Calculated properties

When V_Ti^0 (site 1 of 5) in Ti5La4Te3O24 in P1, no. 1 (vs. pure elements, 36 atoms/cell) is calculated with MACE-MPA-0 (machine-learned potential), the formation energy is 9.94 eV.
When BN(110) surface in F-43m, no. 216 (t_film = 6.4 Å) is calculated with HSE06@PBE, the E_vac − E_CBM is 3.79 eV. In experiments on BN (cubic, F-43m), the electron affinity is -0.3 eV.
We ran PBE+D3(BJ) on SeS3 in P3121, no. 152 and found that its ρ is 3.083 g/cm3, its mean nearest-neighbor separation is 2.129 Å, its c lattice constant is 4.598 Å, its mean interatomic distance between selenium and its 2 nearest neighbouring atoms is 2.252 Å and its mean interatomic distance between sulfur and its 2 nearest neighbouring atoms is 2.147 Å. In experiments on SeS3 (phase not stated), the density is 2.44 g/cm³.
When Br_O in TiO2 in P6222, no. 180 (x_Br = 16.7%) is calculated with HSE, the computed maximum bandgap in the neighbourhood of the Fermi energy is 3.377 eV, the computed E_LUMO − E_HOMO is 0.978 eV, the net spin magnetization integrated over the cell is 1 μB and the highest spin magnetic moment among all atomic sites is 0.333 μB. Experiment gives undoped TiO2 (anatase, I41/amd) a band gap of 3.2 eV (bulk value).
When Zn3Cd2HgS6 in P1 is calculated with GLLB-SC, the computed band gap is 2.36 eV.
When VHfO4(010) surface in Cmmm, no. 65 (t_film = 9.9 Å) is calculated with r²SCAN, the total magnetic moment per atom is 0.17 μ_B/atom.
We ran PBE+D3(BJ) on V_As^0 in ordered Ga0.5In0.5As0.5Sb0.5 in P3m1, no. 156 (vs. pure elements, 36 atoms/cell) (remark: doubtful: it includes the strain energy of another functional's geometry) and found that its formation energy is 1.58 eV.
We ran GGA-PBEsol on TaHf2C3(001) surface in I4/mmm, no. 139 (t_film = 13.7 Å) and found that its electronic density of states near the Fermi level (within about 0.2 eV) is 0.186 states/eV per atom.